Calculated properties

Task: estimate the ωB97X-D3(BJ) result for gaseous HfI(NMe2)⁻ (doublet, anion of: (dimethylamido)iodohafnium).
Answer: distance between Hf and I 2.787 angstrom, distance between Hf and N 2.063 angstrom and I-Hf-N bond angle 156 degrees

Task: estimate the ωB97X-D3(BJ) result for gaseous HfI(NMe2)3⁺ (doublet, cation of: tris(dimethylamido)iodohafnium).
Answer: distance between Hf and I 2.677 angstrom, minimum Hf–N distance between central atom and ligand 1.982 angstrom, longest Hf(center)–N(ligand) distance 2.227 angstrom, smallest ∠(I–Hf–N) 105 degrees, largest I–Hf–N bond angle 117 degrees and minimum bond angle θ(N–Hf–N) 100 degrees

Task: estimate the ωB97X-D3(BJ) result for the reactant complex of the gas-phase reaction HfI4 + SiH(NH2)3 → HfHI3 + SiI(NH2)3 (singlet; second reactant: a molecular model of a hydride on nitride; surface modeled: silicon nitride).
Answer: hafnium–iodine distance for the bond that the reaction cleaves 2.75 angstrom, Mayer bond index of the Hf-I bond that the reaction cleaves 1.01, silicon–hydrogen distance for the bond that the reaction cleaves 1.52 angstrom, Mayer bond index of the Si-H bond that the reaction cleaves 0.75, r(Hf–H) for the bond made in the reaction 2.25 angstrom and hafnium-hydrogen bond order from Mayer analysis for the bond that the reaction forms 0.22